rev-vdW-DF2 gives incoming H atom adsorbed on Mo(110) with 5.3 CH3 per nm² already on the surface (slab area 1.12 × 10⁻¹⁴ cm² per cell) a q_Bader(ads) of -0.44 e, a work function change upon adsorption, ΔΦ of 0.02 eV and a highest harmonic wavenumber of the adsorbate of 1282 cm⁻¹. rev-vdW-DF2 predicts that RuH(PF2)2(PF3)2(ads) on Ru(0001) (remark: a bond is so stretched that an adsorbate may be little more than its pieces; some starts fell apart, so it may be short-lived) has a q_Bader(ads) of -0.45 e, a work function change upon adsorption at one adsorbate per 1.59 nm² of 0.39 eV and a highest harmonic wavenumber of the adsorbate of 1343 cm⁻¹.